DFT results

NaLiTe (100) surface [P4/nmm], 9.0 Å thick film by HSE06 -> calculated smallest direct gap 2.772 eV
Ti$_2$Sn$_3$S$_4$Se$_6$ [Cm], ultrathin sheet, 2-layer-thick film by HSE06+D3(BJ) -> calculated smallest direct gap 1.261 eV
ScBiSe3 [P21/m], (010) surface, 5.9 Å film by HSEsol -> calculated smallest direct gap 1.499 eV
BeZnTe$_2$ (110) surface [I-42d], 10.3 Å thick film by vdW-DF-cx -> calculated smallest direct gap 2.043 eV
CaMg$_5$As$_4$ (11-20) surface [P-3m1], 4.3 Å thick film by HISS -> calculated smallest direct gap 2.044 eV
Si (silicon) [P2$_1$/m], (010) facet, film thickness: 3.8 Å, termination: H by HSE06 -> calculated smallest direct gap 3.760 eV, surface energy relative to the bulk and H2 molecules 0.059 J/m²; vs experiment: bulk Si (diamond, Fd-3m): smallest direct gap 3.35 eV (0 K, at zone centre)
MgZn4S3Te2 [R3m], (11-20) surface, 4.0 Å film by HSE03 -> calculated smallest direct gap 3.593 eV
La$_4$SSe$_5$ (100) surface [Immm], 8.6 Å thick film by HSE06 -> calculated smallest direct gap 2.419 eV
K$_2$BeO$_2$ (010) surface [P2$_1$/c], 5.7 Å thick film by HSE06 -> calculated smallest direct gap 2.940 eV
Hf4ZrS5Se5 [Cm] by mBEEF -> calculated smallest direct gap 1.148 eV
In$_2$AlPSb$_2$ [I-4m2] by PBEsol -> calculated smallest direct gap 0.212 eV
Rb$_2$PdH$_4$ [P4$_2$/mnm] by HISS -> calculated smallest direct gap 4.865 eV
BaInTaO5, (110) film, about 11 Å thick (on the ordered crystal's own axes), with Ra for the outermost Ba by HSE06 -> calculated smallest direct gap 4.165 eV
Ge$_3$Si (010) surface [Pmm2], film thickness: 19.5 Å, termination: H by HSE12s -> calculated smallest direct gap 0.910 eV
TiSe (titanium monoselenide) [P-6m2], (11-20) facet, 6.7 Å thick film by HSE06 (remark: doubtful: the gap is so narrow that the bands may be crossed or inverted) -> calculated smallest direct gap 0.120 eV
SrYAgSe$_3$ [P2$_1$/m] by HSEsol -> calculated smallest direct gap 1.666 eV